a learned potential, Reuss's bound at 300 K, on a structure that the potential relaxed and DFT didn't run on double perovskite LiBa₂ReO₆ (Fm-3m) finished: Reuss-averaged bulk modulus B_R at 300 K (ML potential) = 92.5 GPa
a learned potential, Reuss's bound at 300 K, on a structure that the potential relaxed and DFT didn't run on ScTi4Se8 (C2) finished: Reuss-averaged bulk modulus B_R at 300 K (ML potential) = 56.2 GPa
a learned potential, Reuss's bound at 300 K, on a structure that the potential relaxed and DFT didn't run on ScGe (Cmcm) finished: Reuss-averaged bulk modulus B_R at 300 K (ML potential) = 94.2 GPa
a learned potential, Reuss's bound at 300 K, on a structure that the potential relaxed and DFT didn't run on BaMn2O(PO4)2 (C2) finished: Reuss-averaged bulk modulus B_R at 300 K (ML potential) = 72.2 GPa